Calculated properties

We ran r2SCAN meta-GGA on Cu3ScO6 in C2/m and found that its volume is 11.8 Å³/atom.
We ran DFT (PBEsol) on tetragonal TlPd₇Sm₈Sb₁₆ in I4̄m2 and found that its volume is 23.5 Å³/atom.
When AlGePo in P-3m1 is calculated with r2SCAN+rVV10, the volume is 31.2 Å³/atom.
We ran r2SCAN+rVV10 on Fe4Ni in Fmmm and found that its volume is 11.4 Å³/atom.
We ran r2SCAN meta-GGA on monoclinic V₃RuIn₁₂O₂₈ in Cm and found that its volume is 12.0 Å³/atom.
When cubic GaPd₃ in Pm3̄m is calculated with r2SCAN meta-GGA, the volume is 14.7 Å³/atom.
We ran r2SCAN meta-GGA on monoclinic RbC₄O₃N₂H₄Cl in P2₁/c and found that its volume is 12.9 Å³/atom.
When monoclinic TaTi₃N₂ in P2₁/m is calculated with r2SCAN meta-GGA, the volume is 12.5 Å³/atom.